According to r2SCAN meta-GGA, orthorhombic ZrSi2C3 in Imm2, No. 44 has an effective mass of electrons of 0.34 mₑ. According to HSE06 hybrid DFT, SnHf2SiO8 in Immm has an effective mass of electrons of 0.41 mₑ. According to GGA-PBEsol, tetragonal Zn4BeS5 in I-4m2, No. 119 has an effective mass of electrons of 0.21 mₑ. According to GGA-PBEsol, orthorhombic Ag2GeS2Se in Cmc2_1, No. 36 (remark: doubtful: the gap is so narrow that the bands may be inverted) has an effective mass of electrons of 0.07 mₑ. At the GGA-PBEsol level, Fr2Ag3I2Br3 in C2/m shows an effective mass of electrons of 0.26 mₑ. According to SCAN+rVV10, LiLuS2 in I41/amd has an effective mass of electrons of 0.35 mₑ. At the r2SCAN meta-GGA level, Ga4CO4 in Cmc21 shows an effective mass of electrons of 0.28 mₑ. According to WC, LuAlNb2O8 in Cm has an effective mass of electrons of 1.15 mₑ. At the GGA-PBEsol level, NaLi2TaO4 in C2/m shows an effective mass of electrons of 1.03 mₑ. According to r2SCAN meta-GGA, monoclinic Hg2Cd4Se2Te3S in C2, No. 5 has an effective mass of electrons of 0.05 mₑ. According to GGA-PBEsol, tetragonal AlCd2LiS4 in I-42m, No. 121 has an effective mass of electrons of 0.23 mₑ. According to GGA-PBEsol, tetragonal ordered BeSn0.5Si0.5P2 in I-4, No. 82 has an effective mass of electrons of 0.32 mₑ.